DFT results

When monoclinic La3Rh7Sb4 (space group C2/m) is calculated with DFT-r2SCAN, the mean Bader effective charge QB of La is 1.52 e, the mean Bader effective charge QB of Rh is -0.65 e and the mean Bader effective charge QB of Sb is -0.01 e.

We ran DFT-r2SCAN on orthorhombic Sc6Cu2Zn (space group Immm) and found that its mean Bader effective charge QB of Sc is 1.08 e, its mean Bader effective charge QB of Cu is -2.03 e and its mean Bader effective charge QB of Zn is -2.44 e.

When triclinic MgCrO4·11H2O (space group P-1) is calculated with r²SCAN+rVV10, the mean Bader effective charge QB of Mg is 1.78 e, the mean Bader effective charge QB of Cr is 2.19 e, the mean Bader effective charge QB of O is -1.20 e and the mean Bader effective charge QB of H is 0.64 e.

We ran DFT-r2SCAN on cubic Cs2KCuF6 (space group Fm-3m) and found that its mean Bader effective charge QB of Cs is 0.92 e, its mean Bader effective charge QB of K is 0.89 e, its mean Bader effective charge QB of Cu is 1.75 e and its mean Bader effective charge QB of F is -0.75 e.

When orthorhombic GeNbTe4 (space group Cmc21) is calculated with r²SCAN+rVV10, the mean Bader effective charge QB of Ge is 0.23 e, the mean Bader effective charge QB of Nb is 1.28 e and the mean Bader effective charge QB of Te is -0.38 e.

When rhombohedral Na3Cr3SnS8 (space group R-3m) is calculated with DFT-r2SCAN, the mean Bader effective charge QB of Na is 0.86 e, the mean Bader effective charge QB of Cr is 1.44 e, the mean Bader effective charge QB of Sn is 1.69 e and the mean Bader effective charge QB of S is -1.07 e.

We ran r²SCAN+rVV10 on C11H20N2O4 (space group P-1) and found that its mean Bader effective charge QB of C is 0.49 e, its mean Bader effective charge QB of H is 0.06 e, its mean Bader effective charge QB of O is -1.13 e and its mean Bader effective charge QB of N is -1.07 e.

When ZrAlB4 (space group P6/mmm) is calculated with DFT-r2SCAN, the mean Bader effective charge QB of Zr is 1.50 e, the mean Bader effective charge QB of Al is 2.36 e and the mean Bader effective charge QB of B is -0.97 e.